Simulation summary

Within DFT-r2SCAN, PdBe12 [No. 139] is found to have a degree of current spin polarization (negative when minority-spin dominated) of 0.0 %, a smallest principal plasma frequency of 3.60 eV, a highest Drude plasma frequency along any direction of 4.65 eV, a ρλ of 20.8 10⁻¹⁶ Ω m², a resistivity–mean free path product along the most favorable axis of 15.6 10⁻¹⁶ Ω m² and a ρ_0λ along the worst transport axis of 25.0 10⁻¹⁶ Ω m².
Nb3Co2Rh4B6 [P1] was studied in DFT-r2SCAN, where its degree of current spin polarization (negative when minority-spin dominated) equals -2 %, its smallest principal plasma frequency equals 1.53 eV, its highest Drude plasma frequency along any direction equals 1.80 eV, its ρλ equals 37.2 10⁻¹⁶ Ω m², its ρλ figure of merit along the optimum axis equals 33.9 10⁻¹⁶ Ω m² and its ρ_0λ along the worst transport axis equals 40.9 10⁻¹⁶ Ω m².
Within r2SCAN+rVV10, Nd2SbTe3 [P4mm] is found to have a degree of current spin polarization (negative when minority-spin dominated) of 0.0 %, an rms Fermi velocity of 11.66 10⁵ m/s, a smallest principal plasma frequency of 0.59 eV, a ρλ of 36.4 10⁻¹⁶ Ω m², a ρλ figure of merit along the optimum axis of 24.4 10⁻¹⁶ Ω m² and a highest Drude plasma frequency along any direction of 4.91 eV.
Within r2SCAN+rVV10, triclinic iridium ditelluride [No. 2] is found to have a degree of current spin polarization (negative when minority-spin dominated) of 0.0 %, an rms Fermi velocity of 5.83 10⁵ m/s, a smallest principal plasma frequency of 1.71 eV, a ρλ of 28.7 10⁻¹⁶ Ω m², a ρλ figure of merit along the optimum axis of 16.3 10⁻¹⁶ Ω m² and a ρ_0λ along the worst transport axis of 90.9 10⁻¹⁶ Ω m².
Within DFT-r2SCAN, CoNi4Ga6 [No. 123] is found to have a degree of current spin polarization (negative when minority-spin dominated) of 0.0 %, a smallest principal plasma frequency of 5.12 eV, a highest Drude plasma frequency along any direction of 5.59 eV, a ρλ of 9.1 10⁻¹⁶ Ω m², a resistivity–mean free path product along the most favorable axis of 8.5 10⁻¹⁶ Ω m² and a ρ_0λ along the worst transport axis of 10.6 10⁻¹⁶ Ω m².
Within r2SCAN+rVV10, LaAuGe [P63mc] is found to have a degree of current spin polarization (negative when minority-spin dominated) of 0.0 %, an rms Fermi velocity of 3.17 10⁵ m/s, a smallest principal plasma frequency of 0.88 eV, a ρλ of 94.9 10⁻¹⁶ Ω m², a ρλ figure of merit along the optimum axis of 75.4 10⁻¹⁶ Ω m² and a ρ_0λ along the worst transport axis of 197.2 10⁻¹⁶ Ω m².
Within DFT-r2SCAN, RhIr3B [R3m] is found to have a degree of current spin polarization (negative when minority-spin dominated) of 0.0 %, a smallest principal plasma frequency of 5.29 eV, a highest Drude plasma frequency along any direction of 7.45 eV, a ρλ of 6.3 10⁻¹⁶ Ω m², a ρλ figure of merit along the optimum axis of 5.4 10⁻¹⁶ Ω m² and a ρ_0λ along the worst transport axis of 9.5 10⁻¹⁶ Ω m².
Ca2Y3Ge3 [No. 193] was studied in DFT-r2SCAN, where its degree of current spin polarization (negative when minority-spin dominated) equals 35 %, its smallest principal plasma frequency equals 0.99 eV, its highest Drude plasma frequency along any direction equals 1.03 eV, its ρλ equals 177.8 10⁻¹⁶ Ω m², its ρλ figure of merit along the optimum axis equals 174.8 10⁻¹⁶ Ω m² and its ρ_0λ along the worst transport axis equals 184.2 10⁻¹⁶ Ω m².
In5Sn3 [No. 63] was studied in DFT-r2SCAN, where its degree of current spin polarization (negative when minority-spin dominated) equals 0.0 %, its smallest principal plasma frequency equals 1.37 eV, its highest Drude plasma frequency along any direction equals 4.64 eV, its ρλ equals 30.0 10⁻¹⁶ Ω m², its ρλ figure of merit along the optimum axis equals 21.3 10⁻¹⁶ Ω m² and its ρ_0λ along the worst transport axis equals 143.1 10⁻¹⁶ Ω m².
Y2WRuB4 [No. 31] was studied in DFT-r2SCAN, where its degree of current spin polarization (negative when minority-spin dominated) equals 0.0 %, its smallest principal plasma frequency equals 0.86 eV, its highest Drude plasma frequency along any direction equals 1.14 eV, its ρλ equals 103.3 10⁻¹⁶ Ω m², its ρλ figure of merit along the optimum axis equals 81.7 10⁻¹⁶ Ω m² and its ρ_0λ along the worst transport axis equals 124.2 10⁻¹⁶ Ω m².
Pt5HgSe [P4/mmm] was studied in r2SCAN+rVV10, where its degree of current spin polarization (negative when minority-spin dominated) equals 0.0 %, its rms Fermi velocity equals 4.44 10⁵ m/s, its smallest principal plasma frequency equals 3.38 eV, its ρλ equals 20.5 10⁻¹⁶ Ω m², its ρλ figure of merit along the optimum axis equals 20.1 10⁻¹⁶ Ω m² and its ρ_0λ along the worst transport axis equals 20.7 10⁻¹⁶ Ω m².
Cu2AgAu7AlO2 [R3m] was studied in r2SCAN+rVV10, where its degree of current spin polarization (negative when minority-spin dominated) equals 0.0 %, its rms Fermi velocity equals 10.60 10⁵ m/s, its smallest principal plasma frequency equals 0.70 eV, its ρλ equals 13.2 10⁻¹⁶ Ω m², its ρλ figure of merit along the optimum axis equals 8.9 10⁻¹⁶ Ω m² and its ρ_0λ along the worst transport axis equals 809.1 10⁻¹⁶ Ω m².
Li7Pb2 [P-3m1] was studied in DFT-r2SCAN, where its degree of current spin polarization (negative when minority-spin dominated) equals 0.0 %, its smallest principal plasma frequency equals 2.62 eV, its highest Drude plasma frequency along any direction equals 4.15 eV, its ρλ equals 24.7 10⁻¹⁶ Ω m², its ρλ figure of merit along the optimum axis equals 20.3 10⁻¹⁶ Ω m² and its ρ_0λ along the worst transport axis equals 43.5 10⁻¹⁶ Ω m².
Lu7Te [No. 63] was studied in r2SCAN+rVV10, where its degree of current spin polarization (negative when minority-spin dominated) equals 0.0 %, its rms Fermi velocity equals 2.24 10⁵ m/s, its smallest principal plasma frequency equals 1.27 eV, its ρλ equals 28.0 10⁻¹⁶ Ω m², its ρλ figure of merit along the optimum axis equals 13.2 10⁻¹⁶ Ω m² and its ρ_0λ along the worst transport axis equals 64.6 10⁻¹⁶ Ω m².
PdPtAs4 [No. 14] was studied in r2SCAN+rVV10, where its degree of current spin polarization (negative when minority-spin dominated) equals 0.0 %, its Fermi velocity equals 4.26 10⁵ m/s, its smallest principal plasma frequency equals 0.89 eV, its ρλ equals 274.2 10⁻¹⁶ Ω m², its ρλ figure of merit along the optimum axis equals 264.2 10⁻¹⁶ Ω m² and its ρ_0λ along the worst transport axis equals 293.7 10⁻¹⁶ Ω m².
Within DFT-r2SCAN, Ti2Pd3Pt3 [P63/mmc] is found to have a degree of current spin polarization (negative when minority-spin dominated) of 0.0 %, a smallest principal plasma frequency of 1.35 eV, a highest Drude plasma frequency along any direction of 1.64 eV, a ρλ of 71.6 10⁻¹⁶ Ω m², a ρλ figure of merit along the optimum axis of 59.5 10⁻¹⁶ Ω m² and a ρ_0λ along the worst transport axis of 120.8 10⁻¹⁶ Ω m².
Hf3InH2 [No. 40] was studied in r2SCAN+rVV10, where its degree of current spin polarization (negative when minority-spin dominated) equals 0.0 %, its rms Fermi velocity equals 3.26 10⁵ m/s, its smallest principal plasma frequency equals 3.27 eV, its ρλ equals 13.7 10⁻¹⁶ Ω m², its ρλ figure of merit along the optimum axis equals 12.8 10⁻¹⁶ Ω m² and its ρ_0λ along the worst transport axis equals 14.9 10⁻¹⁶ Ω m².
Hf2NbSb [No. 82] was studied in DFT-r2SCAN, where its degree of current spin polarization (negative when minority-spin dominated) equals 0.0 %, its smallest principal plasma frequency equals 1.61 eV, its highest Drude plasma frequency along any direction equals 1.78 eV, its ρλ equals 34.6 10⁻¹⁶ Ω m², its ρλ figure of merit along the optimum axis equals 32.6 10⁻¹⁶ Ω m² and its ρ_0λ along the worst transport axis equals 39.1 10⁻¹⁶ Ω m².
Within DFT-r2SCAN, Th3Al2C4 [No. 10] is found to have a degree of current spin polarization (negative when minority-spin dominated) of 0.0 %, a smallest principal plasma frequency of 2.25 eV, a highest Drude plasma frequency along any direction of 3.10 eV, a ρλ of 34.5 10⁻¹⁶ Ω m², a ρλ figure of merit along the optimum axis of 22.8 10⁻¹⁶ Ω m² and a ρ_0λ along the worst transport axis of 50.3 10⁻¹⁶ Ω m².
CaScO2 [No. 166] was studied in DFT-r2SCAN, where its degree of current spin polarization (negative when minority-spin dominated) equals 0.0 %, its smallest principal plasma frequency equals 4.54 eV, its highest Drude plasma frequency along any direction equals 5.23 eV, its ρλ equals 12.2 10⁻¹⁶ Ω m², its ρλ figure of merit along the optimum axis equals 11.5 10⁻¹⁶ Ω m² and its ρ_0λ along the worst transport axis equals 14.1 10⁻¹⁶ Ω m².
Y5AlGe2 [No. 40] was studied in DFT-r2SCAN, where its degree of current spin polarization (negative when minority-spin dominated) equals 0.0 %, its smallest principal plasma frequency equals 0.92 eV, its highest Drude plasma frequency along any direction equals 1.08 eV, its ρλ equals 76.7 10⁻¹⁶ Ω m², its ρλ figure of merit along the optimum axis equals 74.4 10⁻¹⁶ Ω m² and its ρ_0λ along the worst transport axis equals 79.2 10⁻¹⁶ Ω m².
Ca2Au2SiAs [No. 187] was studied in r2SCAN+rVV10, where its degree of current spin polarization (negative when minority-spin dominated) equals 0.0 %, its rms Fermi velocity equals 6.48 10⁵ m/s, its smallest principal plasma frequency equals 1.48 eV, its ρλ equals 22.3 10⁻¹⁶ Ω m², its ρλ figure of merit along the optimum axis equals 16.7 10⁻¹⁶ Ω m² and its ρ_0λ along the worst transport axis equals 67.0 10⁻¹⁶ Ω m².
Within DFT-r2SCAN, NbVB4 [No. 191] is found to have a degree of current spin polarization (negative when minority-spin dominated) of 0.0 %, a smallest principal plasma frequency of 6.41 eV, a highest Drude plasma frequency along any direction of 6.58 eV, a ρλ of 7.4 10⁻¹⁶ Ω m², a ρλ figure of merit along the optimum axis of 7.2 10⁻¹⁶ Ω m² and a ρ_0λ along the worst transport axis of 7.7 10⁻¹⁶ Ω m².
PdPtTe2 [No. 160] was studied in DFT-r2SCAN, where its degree of current spin polarization (negative when minority-spin dominated) equals 0.0 %, its smallest principal plasma frequency equals 5.14 eV, its highest Drude plasma frequency along any direction equals 6.83 eV, its ρλ equals 11.0 10⁻¹⁶ Ω m², its ρλ figure of merit along the optimum axis equals 9.5 10⁻¹⁶ Ω m² and its ρ_0λ along the worst transport axis equals 15.8 10⁻¹⁶ Ω m².
Within DFT-r2SCAN, CaNi2Si [P63/mmc] is found to have a degree of current spin polarization (negative when minority-spin dominated) of 0.0 %, a smallest principal plasma frequency of 2.60 eV, a highest Drude plasma frequency along any direction of 6.49 eV, a ρλ of 10.2 10⁻¹⁶ Ω m², a ρλ figure of merit along the optimum axis of 7.5 10⁻¹⁶ Ω m² and a ρ_0λ along the worst transport axis of 37.1 10⁻¹⁶ Ω m².
ThPd2 [Cmcm] was studied in DFT-r2SCAN, where its degree of current spin polarization (negative when minority-spin dominated) equals 0.0 %.
Within r2SCAN+rVV10, Re2C [No. 194] is found to have a degree of current spin polarization (negative when minority-spin dominated) of 0.0 %, an rms Fermi velocity of 8.68 10⁵ m/s, a smallest principal plasma frequency of 5.12 eV, a ρλ of 10.9 10⁻¹⁶ Ω m², a ρλ figure of merit along the optimum axis of 6.7 10⁻¹⁶ Ω m² and a ρ_0λ along the worst transport axis of 16.0 10⁻¹⁶ Ω m².
Within r2SCAN+rVV10, La3TiSb5 [No. 193] is found to have a degree of current spin polarization (negative when minority-spin dominated) of 0.0 %, an rms Fermi velocity of 5.30 10⁵ m/s, a smallest principal plasma frequency of 1.96 eV, a ρλ of 33.4 10⁻¹⁶ Ω m², a ρλ figure of merit along the optimum axis of 18.4 10⁻¹⁶ Ω m² and a ρ_0λ along the worst transport axis of 56.5 10⁻¹⁶ Ω m².
NiBi6Br [No. 12] was studied in r2SCAN+rVV10, where its degree of current spin polarization (negative when minority-spin dominated) equals 0.0 %, its rms Fermi velocity equals 5.09 10⁵ m/s, its smallest principal plasma frequency equals 1.20 eV, its ρλ equals 45.6 10⁻¹⁶ Ω m², its ρλ figure of merit along the optimum axis equals 19.2 10⁻¹⁶ Ω m² and its ρ_0λ along the worst transport axis equals 160.2 10⁻¹⁶ Ω m².
Within DFT-r2SCAN, Y4Ru2Te3 [C2/m] is found to have a degree of current spin polarization (negative when minority-spin dominated) of 0.0 %, a smallest principal plasma frequency of 1.06 eV, a highest Drude plasma frequency along any direction of 3.61 eV, a ρλ of 27.6 10⁻¹⁶ Ω m², a ρλ figure of merit along the optimum axis of 17.7 10⁻¹⁶ Ω m² and a ρ_0λ along the worst transport axis of 156.5 10⁻¹⁶ Ω m².
Within DFT-r2SCAN, LuScIr [No. 62] is found to have a degree of current spin polarization (negative when minority-spin dominated) of 0.0 %, a smallest principal plasma frequency of 2.07 eV, a highest Drude plasma frequency along any direction of 2.30 eV, a ρλ of 23.2 10⁻¹⁶ Ω m², a ρλ figure of merit along the optimum axis of 21.5 10⁻¹⁶ Ω m² and a ρ_0λ along the worst transport axis of 25.8 10⁻¹⁶ Ω m².
Within r2SCAN+rVV10, Nb5Pd4P4 [No. 87] is found to have a degree of current spin polarization (negative when minority-spin dominated) of 0.0 %, an rms Fermi velocity of 3.09 10⁵ m/s, a smallest principal plasma frequency of 2.59 eV, a ρλ of 23.6 10⁻¹⁶ Ω m², a ρλ figure of merit along the optimum axis of 22.9 10⁻¹⁶ Ω m² and a ρ_0λ along the worst transport axis of 24.0 10⁻¹⁶ Ω m².